2H-MoS2, Ti-Se pair (Ti_Mo–Se_S), 2H polytype, at the measured lattice, charge -2, atom: Mo with 5 S at 2.39 to 2.40 Å and 1 Se at 2.52 Å, 2.5 Å from the defect; PBEsol ΔSCF on r2SCAN geometries (remark: such values missed their lab check, which had only other elements); Mo 3d core-electron binding energy shift (ΔCEBE) relative to the pristine lattice -1.01 eV
a-HfO2 on monolayer MoS2, Mo atom (bonded to 5 S at 2.36 to 2.39 Å; 2.4 Å from the defect's centre; 3.0 Å into the monolayer MoS2 from the other interface) at an S vacancy (charge 0; 1.5 Å into the monolayer MoS2 from the interface) in a stack; HSE06 ΔSCF on HSE06+D3(BJ) geometries (remark: atoms' shifts narrowly missed their lab check; one small model of the interface); Mo 3d binding-energy shift relative to the defect-free monolayer MoS2 mean line -0.13 eV